Simulation summary

Crystal & Space group & Case & Method & Remark & Highest optical phonon frequency at Γ [cm-1] \\
\hline
indium(I) chloride & #63 & +0.75% (001) biaxial strain & DFT-PBEsol & without LO-TO splitting & 130 \\
SnGe$_2$ & #44 & - & DFT-r2SCAN & without LO-TO splitting & 269 \\
Sr$_4$SnTe$_5$ & #139 & under uniaxial strain of -1.5% in the [001] direction & DFT-PBEsol & without LO-TO splitting & 151 \\
Zr2VMo & Fm-3m & - & AM05 & not the ground state; without LO-TO splitting & 221 \\
Sc$_4$P$_3$S & #65 & - & MACE-MPA-0 (machine-learned potential) & without LO-TO splitting & 331 \\
rubidium hydrosulfide & #63 & external pressure of 3 GPa & DFT-r2SCAN & without LO-TO splitting & 2664 \\
Ge$_3$C & #166 & - & GFN1-xTB (tight binding) & without LO-TO splitting & 547 \\
Ba$_2$CuAgGe$_6$ & #38 & - & MACE-MPA-0 (machine-learned potential) & without LO-TO splitting & 172 \\
Au2In2Sb & P-3m1 & - & DFT-HSE06 & without LO-TO splitting & 133 \\
titanium monofluoride & #166 & external pressure of 3 GPa & rVV10 & without LO-TO splitting & 527 \\
BBr3 & P63/m & at 3 GPa & PBEsol+D3 & without LO-TO splitting & 800 \\
HfSSe & #156 & external pressure of 4 GPa & r²SCAN+D3(BJ) & without LO-TO splitting & 342 \\